Computed values

BEEF-vdW + harmonic transition-state theory on rescaled rev-vdW-DF2 geometries and vibrations run on nitrogen ingress at the (110) face of molybdenum, N coverage 1.8 atoms/nm², from the most stable surface site to the most stable subsurface site up to 2.15 Å deep finished: log₁₀(k/s⁻¹) at 200 °C = -9.4, log₁₀(k/s⁻¹) at 300 °C = -5.5, log₁₀(k/s⁻¹) at 400 °C = -2.8
HSE06 hybrid DFT run on Si, (C_{i}–Sb_{Si}) defect complex, charge +2, spin 1/2, about Cs symmetry, nucleus: Si with 1 C at 1.82 Å, 2 Si at 2.33 Å and 1 Sb at 2.68 Å, 1.82 Å from the atom with the most spin (remark: the isotropic part lacks core polarization) finished: A_iso(²⁹Si) = 38.5 MHz, axial component b of the ²⁹Si hyperfine tensor (A∥ = a + 2b) = -0.45 MHz
rev-vdW-DF2 run on substitutional O at the Co site 0.1 Å below the Co/Si-terminated CoSi(100) surface, optimized geometry has O off its nominal site (remark: this method missed its lab check on pure metals; the clean slab may be magnetic) finished: formation energy of substitutional O from gaseous H2O, yielding H2 gas and ferromagnetic bulk Co = -0.20 eV
r2SCAN meta-GGA run on Cu [Fm-3m], Ag-H pair (Ag on Cu's site and interstitial H), 108-site supercell finished: Ag–H separation in the most stable configuration found = 3.12 Å